Calculated properties

1. cubic Fe3Si (Pm-3m), on the lattice of Fe3Ge: PBEsol average nearest-neighbor distance ⟨dNN⟩ 2.534 Å, mean distance d_avg of the 12 nearest atoms from the Si site 2.534 Å
2. wurtzite GaP (P63mc), +1% uniaxial strain along [11-20], other dimensions held: PBEsol average nearest-neighbor distance ⟨dNN⟩ 2.356 Å, d_min(P–first shell) 2.356 Å, d_max from P to its first coordination shell 2.366 Å
3. cubic CeFe4P12 (Im-3), on the lattice of CeOs4P12: LDA average nearest-neighbor distance ⟨dNN⟩ 2.332 Å, mean distance d_avg of the 6 nearest atoms from the Fe site 2.287 Å
4. hexagonal Br3Zr (P63/mcm), +2.4% biaxial strain in the (11-20) plane, other dimensions held: r²SCAN+D3(BJ) average nearest-neighbor distance ⟨dNN⟩ 2.704 Å, d_min(Zr–first shell) 2.703 Å, d_max from Zr to its first coordination shell 2.705 Å
5. tetragonal Al2BiO6Sc (I-42m), on the lattice of ScLuAl2O6: LDA average nearest-neighbor distance ⟨dNN⟩ 1.916 Å, mean distance d_avg of the 8 nearest atoms from the Bi site 2.451 Å
6. trigonal C3HfTaV (P-3m1), +1.6% uniaxial strain along [0001], other dimensions held: PBE average nearest-neighbor distance ⟨dNN⟩ 2.208 Å, d_min(Hf–first shell) 2.273 Å, d_max from Hf to its first coordination shell 2.325 Å
7. C, two-dimensional structure, -1.6% biaxial strain in its plane: r2SCAN average nearest-neighbor distance ⟨dNN⟩ 1.396 Å, vertical distance between the top and bottom atoms 0.000 Å, d_min(C–first shell) 1.396 Å, d_max from C to its first coordination shell 1.396 Å
8. NbWMo2S8 (P3m1), +2.25% biaxial strain in the (0001) plane, other dimensions held: PBE+D3(BJ) average nearest-neighbor distance ⟨dNN⟩ 2.434 Å, d_min(S–first shell) 2.424 Å, d_max from S to its first coordination shell 2.457 Å
9. ilmenite-type LiNbO3, +2.4% biaxial strain in the (10-10) plane, other dimensions held: PBEsol average nearest-neighbor distance ⟨dNN⟩ 1.948 Å, d_min(Nb–first shell) 1.889 Å, d_max from Nb to its first coordination shell 2.143 Å
10. monoclinic GeO4Si (C2), -3% biaxial strain in the (001) plane, other dimensions held: PBEsol average nearest-neighbor distance ⟨dNN⟩ 1.648 Å, d_min(Si–first shell) 1.608 Å, d_max from Si to its first coordination shell 1.634 Å
11. cubic perovskite SrNbO3 (Pm-3m), +1.5% biaxial strain in the (110) plane, other dimensions held: PBE average nearest-neighbor distance ⟨dNN⟩ 2.214 Å, d_min(Sr–first shell) 2.872 Å, d_max from Sr to its first coordination shell 2.915 Å
12. cubic Ag2Se (Fm-3m), on the lattice of Ag2S: PBE average nearest-neighbor distance ⟨dNN⟩ 2.702 Å, mean distance d_avg of the 8 nearest atoms from the Se site 2.702 Å
13. Ba4Hf3ZrS12 (P-1), -3% uniaxial strain along [001], other dimensions held: r2SCAN average nearest-neighbor distance ⟨dNN⟩ 2.612 Å, d_min(Ba–first shell) 3.097 Å, d_max from Ba to its first coordination shell 3.424 Å
14. CuV2Se4 (Fd-3m), on the lattice of CuCr2Se4: LDA average nearest-neighbor distance ⟨dNN⟩ 2.331 Å, mean distance d_avg of the 6 nearest atoms from the V site 2.473 Å
15. WMoN2 (Pmma), +2.4% biaxial strain in the (010) plane, other dimensions held: PBE average nearest-neighbor distance ⟨dNN⟩ 2.217 Å, d_min(Mo–first shell) 2.234 Å, d_max from Mo to its first coordination shell 2.248 Å
16. Co3NiGe2 (Pm), +4.5% shear strain between [100] and [010]: PBEsol average nearest-neighbor distance ⟨dNN⟩ 2.339 Å, d_min(Co–first shell) 2.312 Å, d_max from Co to its first coordination shell 2.837 Å
17. orthorhombic PbSe (Cmcm), on the lattice of PbS: rev-vdW-DF2 average nearest-neighbor distance ⟨dNN⟩ 2.841 Å, mean distance d_avg of the 5 nearest atoms from the Se site 2.955 Å
18. tetragonal AsIn2Sb (P-4m2), on the lattice of In2PSb: PBE average nearest-neighbor distance ⟨dNN⟩ 2.697 Å, mean distance d_avg of the 4 nearest atoms from the As site 2.666 Å
19. WMoS2Se2, sheet, +0.75% biaxial strain in its plane: PBE average nearest-neighbor distance ⟨dNN⟩ 2.463 Å, vertical distance between the top and bottom atoms 3.363 Å, d_min(S–first shell) 2.423 Å, d_max from S to its first coordination shell 2.427 Å
20. rhombohedral AlCu (R-3m), +1.5% uniaxial strain along [0001], other dimensions held: PBE average nearest-neighbor distance ⟨dNN⟩ 2.638 Å, d_min(Al–first shell) 2.638 Å, d_max from Al to its first coordination shell 2.781 Å
21. MoTe4Ti, two-dimensional structure, +2% uniaxial strain along a shortest lattice vector, other dimensions held: PBEsol average nearest-neighbor distance ⟨dNN⟩ 2.729 Å, vertical distance between the top and bottom atoms 4.156 Å, d_min(Ti–first shell) 2.724 Å, d_max from Ti to its first coordination shell 3.344 Å
22. NbS2, two-dimensional structure: PBE average nearest-neighbor distance ⟨dNN⟩ 2.483 Å, vertical distance between the top and bottom atoms 3.121 Å, lattice constant a 3.345 Å, mean distance d_avg of the 3 nearest atoms from the S site 2.483 Å
23. monoclinic Hf3S4Se2 (Cm), +1% biaxial strain in the (010) plane, other dimensions held: PBE+D3(BJ) average nearest-neighbor distance ⟨dNN⟩ 2.563 Å, d_min(S–first shell) 2.532 Å, d_max from S to its first coordination shell 2.553 Å
24. hexagonal MoS4Ta (P-6m2), on the lattice of TaMoSe4: rev-vdW-DF2 average nearest-neighbor distance ⟨dNN⟩ 2.480 Å, mean distance d_avg of the 3 nearest atoms from the S site 2.480 Å
25. rhombohedral BiPbSbSn (R3m), on the lattice of PbSnAsBi: PBE average nearest-neighbor distance ⟨dNN⟩ 3.167 Å, mean distance d_avg of the 4 nearest atoms from the Sb site 3.163 Å
26. trigonal Cd3HgTe4 (P3m1), +1% biaxial strain in the (0001) plane, other dimensions held: PBEsol average nearest-neighbor distance ⟨dNN⟩ 2.833 Å, d_min(Te–first shell) 2.831 Å, d_max from Te to its first coordination shell 2.842 Å
27. orthorhombic BNO2 (Pmm2), on the lattice of BC2N: PBE average nearest-neighbor distance ⟨dNN⟩ 1.426 Å, mean distance d_avg of the 4 nearest atoms from the O site 1.731 Å
28. monoclinic As6SbSn5 (Cm), on the lattice of Bi5SbAs6: PBE average nearest-neighbor distance ⟨dNN⟩ 2.644 Å, mean distance d_avg of the 6 nearest atoms from the Sn site 3.188 Å
29. Si5CGe4 (R3m), +3% biaxial strain in the (0001) plane, other dimensions held: PBEsol average nearest-neighbor distance ⟨dNN⟩ 2.285 Å, d_min(Ge–first shell) 2.387 Å, d_max from Ge to its first coordination shell 2.416 Å
30. orthorhombic Ge2Pb5Si5 (Pmm2), on the lattice of Sn5Ge2Si5: PBEsol average nearest-neighbor distance ⟨dNN⟩ 2.510 Å, mean distance d_avg of the 4 nearest atoms from the Pb site 2.661 Å
31. TaTi5C4Si2 (P-3m1), +2.25% shear strain between [1-100] and [11-20]: LDA average nearest-neighbor distance ⟨dNN⟩ 2.176 Å, d_min(Ta–first shell) 2.187 Å, d_max from Ta to its first coordination shell 2.204 Å
32. hexagonal GaSb (P63mc), on the lattice of InSb: PBE average nearest-neighbor distance ⟨dNN⟩ 2.868 Å, mean distance d_avg of the 4 nearest atoms from the Ga site 2.873 Å